Within r2SCAN+D3(BJ), C₆H₁₀BrNO₂ in P-1, no. 2 is found to have a volume per atom of 9.3 Å³/atom.

Y₂C₃N₆ in C2/m, no. 12 was studied in DFT-HSE06, where its unit-cell parameter a equals 14.29 Å, its lattice parameter b equals 3.786 Å, its c equals 5.206 Å, its theoretical density equals 3.534 g/cm3, its mean NN distance equals 1.421 Å and its β (conventional cell) equals 96.02 degrees.

In2B2N3P in Imm2 was studied in DFT-r2SCAN, where its volume per atom equals 12.8 Å³/atom.

Within DFT-HSE06, Al₂ZnB₆ in P6₃/mmc, no. 194 is found to have a calculated energy gap of 0.00 eV.

Within DFT-PBEsol, Al₂FeSn₄O in P-3m1, no. 164 is found to have a magnetic moment per atom of 0.24 Bohr magnetons per atom.

BiPtBaO₆ in P-31c, no. 163 was studied in DFT-r2SCAN, where its energy relative to the ordered P312 structure equals -0.828 meV per atom.

Within DFT-r2SCAN, sodium indate in I-42d, no. 122 is found to have a volume per atom of 15.4 Å³/atom.

Within DFT-r2SCAN, Fe3Al5 in P4/mmm is found to have a wavenumber of the lowest-lying optical phonon at the Brillouin zone centre (negative if imaginary) of 142.7 1/cm.